Simulation summary

tetragonal Ir$_{2}$ZrSc in P4/mmm, no. 123 by HISS+SOC → density of states within about 0.2 eV of the Fermi level 0.291 states/eV per atom, mean Fermi velocity 7.090 10⁵ m/s
CsCl-type RuV, +3% (110) biaxial strain, out-of-plane dimension fixed by DFT-LDA → density of states within about 0.2 eV of the Fermi level 1.876 states/eV per atom, mean Fermi velocity 2.646 10⁵ m/s
trigonal GeRu$_{2}$O$_{6}$ in P$\bar{3}$1m, no. 162 by GAM → density of states within about 0.2 eV of the Fermi level 0.494 states/eV per atom, spin polarisation near the Fermi level 59.69 %, largest spin moment on one atom 0.914 μB
trigonal Pt$_{2}$Zr$_{4}$CN in P$\bar{3}$m1, no. 164 by OFR2 → density of states within about 0.2 eV of the Fermi level 0.696 states/eV per atom
tetragonal AlHfC$_{2}$ in P4/mmm, no. 123, +1.2% axial strain in the [001] direction by SCAN → density of states within about 0.2 eV of the Fermi level 0.581 states/eV per atom, mean Fermi velocity 4.601 10⁵ m/s, energy relative to the unstrained cell 1.322 meV/atom, uniaxial stress, positive in tension 3.367 GPa
tetragonal Zn$_{2}$NbTi$_{3}$ in P4/mmm, no. 123 by WC → density of states within about 0.2 eV of the Fermi level 1.040 states/eV per atom
tetragonal Au$_{8}$Ni in I4/mmm, no. 139 by GGA-PBEsol → density of states within about 0.2 eV of the Fermi level 0.384 states/eV per atom, shear modulus (Hill average) 24.95 GPa, Young's modulus (Hill average) 71.53 GPa, elastic constant C11 213.4 GPa, elastic constant C12 150.9 GPa, elastic constant C13 171.7 GPa
tetragonal NiRuHf$_{2}$ in P4/mmm, no. 123 by r²SCAN → density of states within about 0.2 eV of the Fermi level 0.665 states/eV per atom, mean Fermi velocity 4.257 10⁵ m/s, Drude plasma energy (mean over directions) 5.037 eV, Drude plasma energy (in the basal plane) 4.621 eV, Drude plasma energy (along c) 5.779 eV, resistivity times mean free path, ρλ (mean over directions) 10.03 10⁻¹⁶ Ω m²
hexagonal GaRhTi in P6$_{3}$/mmc, no. 194 by r²SCAN → density of states within about 0.2 eV of the Fermi level 0.562 states/eV per atom, Drude plasma energy (mean over directions) 4.858 eV, Drude plasma energy (in the basal plane) 4.422 eV, Drude plasma energy (along c) 5.630 eV, resistivity times mean free path, ρλ (mean over directions) 10.63 10⁻¹⁶ Ω m², resistivity times mean free path, ρλ (in the basal plane) 12.84 10⁻¹⁶ Ω m²
cubic Al$_{2}$IrRh in Fm$\bar{3}$m, no. 225 by DFT-LDA → density of states within about 0.2 eV of the Fermi level 0.325 states/eV per atom, mean Fermi velocity 4.506 10⁵ m/s, shear modulus (Hill average) 101.9 GPa, Young's modulus (Hill average) 268.0 GPa, elastic constant C11 334.7 GPa, elastic constant C12 195.3 GPa
orthorhombic CoSi in Pnma, no. 62, biaxially strained by -2.4% in the (001) plane by GGA-PBEsol → density of states within about 0.2 eV of the Fermi level 0.490 states/eV per atom, energy relative to the unstrained cell 14.51 meV/atom, mean in-plane stress, positive in tension -9.018 GPa
CrGa2 in P6/mmm by HISS → density of states within about 0.2 eV of the Fermi level 0.276 states/eV per atom, spin polarisation near the Fermi level -10.41 %, largest spin moment on one atom 4.164 μB
Heusler GaNi$_{2}$Ta by TPSS → density of states within about 0.2 eV of the Fermi level 0.536 states/eV per atom, mean Fermi velocity 3.684 10⁵ m/s
monoclinic Zn$_{2}$LaGe$_{2}$ in C2/m, no. 12 by GGA-PBEsol → density of states within about 0.2 eV of the Fermi level 0.384 states/eV per atom, shear modulus (Hill average) 27.58 GPa, Young's modulus (Hill average) 74.40 GPa, Drude plasma energy (mean over directions) 5.279 eV, resistivity times mean free path, ρλ (mean over directions) 13.25 10⁻¹⁶ Ω m², Poisson's ratio (Hill average) 0.349
MnAu2Ga in Fm-3m by WC → density of states within about 0.2 eV of the Fermi level 0.427 states/eV per atom, mean Fermi velocity 7.764 10⁵ m/s, spin polarisation near the Fermi level -20.21 %, largest spin moment on one atom 3.880 μB
TiTaMoAl in F-43m by HSE (remark: doubtful: the average over energy may be far from the value at the Fermi level itself, and can even change the other way) → density of states within about 0.2 eV of the Fermi level 0.125 states/eV per atom
hexagonal ordered Mo$_{0.75}$W$_{0.25}$N in P$\bar{6}$m2, no. 187, +0.8% axial strain in the [11$\bar{2}$0] direction by HSE → density of states within about 0.2 eV of the Fermi level 0.376 states/eV per atom, energy relative to the unstrained cell 1.126 meV/atom, uniaxial stress, positive in tension 4.481 GPa
rhombohedral ordered In$_{0.6}$Al$_{0.4}$P$_{0.4}$Sb$_{0.6}$ in R3m, no. 160, cell parameters taken from Ga$_{3}$Al$_{2}$P$_{2}$Sb$_{3}$ by r2SCAN+SOC → density of states within about 0.2 eV of the Fermi level 0.091 states/eV per atom
monoclinic NbSi$_{3}$C$_{4}$ in Cm, no. 8 by HSE → density of states within about 0.2 eV of the Fermi level 0.297 states/eV per atom
cubic NiTaSi in F$\bar{4}$3m, no. 216, under 10 GPa pressure by WC → density of states within about 0.2 eV of the Fermi level 0.713 states/eV per atom, mean Fermi velocity 3.929 10⁵ m/s
monoclinic ordered In$_{0.5}$Al$_{1.5}$NAs in Cm, no. 8 by HSE → density of states within about 0.2 eV of the Fermi level 0.065 states/eV per atom
rhombohedral Ga$_{2}$SbSe in R$\bar{3}$m, no. 166 by optB88-vdW+U+SOC → density of states within about 0.2 eV of the Fermi level 0.374 states/eV per atom
tetragonal PdGe in P4/nmm, no. 129 by r²SCAN → density of states within about 0.2 eV of the Fermi level 0.220 states/eV per atom, mean Fermi velocity 7.784 10⁵ m/s
trigonal MoHf$_{2}$SiC$_{4}$ in P3m1, no. 156, uniaxial [1$\bar{1}$00] strain of +2.25%, laterally clamped by AM05 → density of states within about 0.2 eV of the Fermi level 0.304 states/eV per atom, energy relative to the unstrained cell 5.788 meV/atom, uniaxial stress, positive in tension 5.857 GPa
trigonal LaSc in P$\bar{3}$m1, no. 164 by LDA (VWN) → density of states within about 0.2 eV of the Fermi level 1.744 states/eV per atom, mean Fermi velocity 1.882 10⁵ m/s
trigonal Ga$_{2}$BaH$_{2}$ in P$\bar{3}$m1, no. 164 by HSEsol → density of states within about 0.2 eV of the Fermi level 0.030 states/eV per atom
tetragonal Al$_{2}$YLa in P4/mmm, no. 123 by WC → density of states within about 0.2 eV of the Fermi level 0.417 states/eV per atom
tetragonal PtMg$_{2}$ in I4/mcm, no. 140, cell parameters taken from Mg$_{2}$Ni by WC → density of states within about 0.2 eV of the Fermi level 0.242 states/eV per atom
rhombohedral ReB$_{2}$ in R$\bar{3}$m, no. 166 by HSE → density of states within about 0.2 eV of the Fermi level 0.214 states/eV per atom
211 MAX phase AlV$_{2}$C, -1.5% (11$\bar{2}$0) biaxial strain, out-of-plane dimension fixed by GGA-PBEsol → density of states within about 0.2 eV of the Fermi level 0.527 states/eV per atom, energy relative to the unstrained cell 7.894 meV/atom, mean in-plane stress, positive in tension -7.459 GPa
RuPt2Ag in P4/mmm by optPBE-vdW → density of states within about 0.2 eV of the Fermi level 1.123 states/eV per atom, mean Fermi velocity 3.347 10⁵ m/s
trigonal ZnGa$_{2}$Ni$_{3}$ in P$\bar{3}$m1, no. 164 by DFT-LDA → density of states within about 0.2 eV of the Fermi level 0.471 states/eV per atom